First-principles data

DyPtIn (space group #189) was studied in r2SCAN, where its plasma energy ħω_p equals 3.83 eV, its rms band velocity at the Fermi level equals 3.75 ×10⁵ m/s, its ρ_0 × λ equals 15.7 ×10⁻¹⁶ Ω m², its min. plasma freq. equals 3.17 eV, its maximum plasma energy ħω_p equals 4.90 eV and its electrical resistivity times electron mean free path (ρ·λ) for transport along the best axis equals 9.35 ×10⁻¹⁶ Ω m².
Ca6PtBi2 (space group #189) was studied in r²SCAN+rVV10, where its plasma energy ħω_p equals 1.49 eV, its rms band velocity at the Fermi level equals 2.39 ×10⁵ m/s, its ρ_0 × λ equals 62.9 ×10⁻¹⁶ Ω m², its min. plasma freq. equals 0.93 eV, its maximum plasma energy ħω_p equals 2.22 eV and its electrical resistivity times electron mean free path (ρ·λ) for transport along the best axis equals 33.1 ×10⁻¹⁶ Ω m².
FeNi4Zn (space group #12) was studied in r2SCAN, where its plasma energy ħω_p equals 5.67 eV, its rms band velocity at the Fermi level equals 3.89 ×10⁵ m/s, its ρ_0 × λ equals 8.01 ×10⁻¹⁶ Ω m², its min. plasma freq. equals 5.28 eV, its maximum plasma energy ħω_p equals 6.25 eV and its electrical resistivity times electron mean free path (ρ·λ) for transport along the best axis equals 5.71 ×10⁻¹⁶ Ω m².
YScRh4Ga2 (space group #123) was studied in r2SCAN, where its plasma energy ħω_p equals 2.70 eV, its rms band velocity at the Fermi level equals 5.53 ×10⁵ m/s, its ρ_0 × λ equals 41.0 ×10⁻¹⁶ Ω m², its min. plasma freq. equals 2.47 eV, its maximum plasma energy ħω_p equals 3.11 eV and its electrical resistivity times electron mean free path (ρ·λ) for transport along the best axis equals 28.9 ×10⁻¹⁶ Ω m².
Within r2SCAN, YAu2Sb (space group #160) is found to have a plasma energy ħω_p of 2.41 eV, an rms band velocity at the Fermi level of 5.18 ×10⁵ m/s, a ρ_0 × λ of 49.0 ×10⁻¹⁶ Ω m², a min. plasma freq. of 2.06 eV, a maximum plasma energy ħω_p of 2.98 eV and an electrical resistivity times electron mean free path (ρ·λ) for transport along the best axis of 40.1 ×10⁻¹⁶ Ω m².
Within r2SCAN, Ca3PdPt8 (space group #166) is found to have a plasma energy ħω_p of 3.50 eV, an rms band velocity at the Fermi level of 3.76 ×10⁵ m/s, a ρ_0 × λ of 17.4 ×10⁻¹⁶ Ω m², a min. plasma freq. of 2.35 eV, a maximum plasma energy ħω_p of 3.96 eV and an electrical resistivity times electron mean free path (ρ·λ) for transport along the best axis of 14.2 ×10⁻¹⁶ Ω m².
Within r2SCAN, ZrRhPdGa (space group #119) is found to have a plasma energy ħω_p of 1.66 eV, an rms band velocity at the Fermi level of 3.67 ×10⁵ m/s, a ρ_0 × λ of 72.4 ×10⁻¹⁶ Ω m², a min. plasma freq. of 1.54 eV, a maximum plasma energy ħω_p of 1.87 eV and an electrical resistivity times electron mean free path (ρ·λ) for transport along the best axis of 53.6 ×10⁻¹⁶ Ω m².
Within r2SCAN, Zr2Mo3Co (space group R-3m) is found to have a plasma energy ħω_p of 3.31 eV, an rms band velocity at the Fermi level of 2.98 ×10⁵ m/s, a ρ_0 × λ of 14.5 ×10⁻¹⁶ Ω m², a min. plasma freq. of 2.24 eV, a maximum plasma energy ħω_p of 3.73 eV and an electrical resistivity times electron mean free path (ρ·λ) for transport along the best axis of 11.7 ×10⁻¹⁶ Ω m².
Ti5Sb8 (space group #98) was studied in r2SCAN, where its plasma energy ħω_p equals 2.18 eV, its rms band velocity at the Fermi level equals 3.02 ×10⁵ m/s, its ρ_0 × λ equals 34.1 ×10⁻¹⁶ Ω m², its min. plasma freq. equals 1.08 eV, its maximum plasma energy ħω_p equals 2.56 eV and its electrical resistivity times electron mean free path (ρ·λ) for transport along the best axis equals 25.2 ×10⁻¹⁶ Ω m².
MgAgAl3 (space group #2) was studied in r2SCAN, where its plasma energy ħω_p equals 6.47 eV, its rms band velocity at the Fermi level equals 9.37 ×10⁵ m/s, its ρ_0 × λ equals 11.7 ×10⁻¹⁶ Ω m², its min. plasma freq. equals 5.50 eV, its maximum plasma energy ħω_p equals 7.02 eV and its electrical resistivity times electron mean free path (ρ·λ) for transport along the best axis equals 10.2 ×10⁻¹⁶ Ω m².
BaNiNp2S4 (space group Cmcm) was studied in r2SCAN, where its plasma energy ħω_p equals 0.73 eV, its rms band velocity at the Fermi level equals 2.15 ×10⁵ m/s, its ρ_0 × λ equals 207 ×10⁻¹⁶ Ω m², its min. plasma freq. equals 0.64 eV, its maximum plasma energy ħω_p equals 0.80 eV and its electrical resistivity times electron mean free path (ρ·λ) for transport along the best axis equals 181 ×10⁻¹⁶ Ω m².
Within r2SCAN, Y5Ag4Ga (space group #123) is found to have a plasma energy ħω_p of 3.79 eV, an rms band velocity at the Fermi level of 4.69 ×10⁵ m/s, a ρ_0 × λ of 17.1 ×10⁻¹⁶ Ω m², a min. plasma freq. of 2.93 eV, a maximum plasma energy ħω_p of 4.15 eV and an electrical resistivity times electron mean free path (ρ·λ) for transport along the best axis of 14.6 ×10⁻¹⁶ Ω m².
Tl2InPaSe4 (space group #10) was studied in r²SCAN+rVV10, where its plasma energy ħω_p equals 1.71 eV, its rms band velocity at the Fermi level equals 2.82 ×10⁵ m/s, its ρ_0 × λ equals 51.7 ×10⁻¹⁶ Ω m², its min. plasma freq. equals 0.86 eV, its maximum plasma energy ħω_p equals 2.31 eV and its electrical resistivity times electron mean free path (ρ·λ) for transport along the best axis equals 28.2 ×10⁻¹⁶ Ω m².
La2PtCu (space group #38) was studied in r2SCAN, where its plasma energy ħω_p equals 4.33 eV, its rms band velocity at the Fermi level equals 4.36 ×10⁵ m/s, its ρ_0 × λ equals 12.2 ×10⁻¹⁶ Ω m², its min. plasma freq. equals 3.77 eV, its maximum plasma energy ħω_p equals 4.92 eV and its electrical resistivity times electron mean free path (ρ·λ) for transport along the best axis equals 9.21 ×10⁻¹⁶ Ω m².
Ti4Ni4Ge7 (space group #139) was studied in r2SCAN, where its plasma energy ħω_p equals 2.04 eV, its rms band velocity at the Fermi level equals 1.96 ×10⁵ m/s, its ρ_0 × λ equals 26.2 ×10⁻¹⁶ Ω m², its min. plasma freq. equals 1.74 eV, its maximum plasma energy ħω_p equals 2.55 eV and its electrical resistivity times electron mean free path (ρ·λ) for transport along the best axis equals 19.6 ×10⁻¹⁶ Ω m².
ScCoSb (space group #216) was studied in r2SCAN, where its plasma energy ħω_p equals 3.05 eV, its rms band velocity at the Fermi level equals 2.56 ×10⁵ m/s and its ρ_0 × λ equals 14.9 ×10⁻¹⁶ Ω m².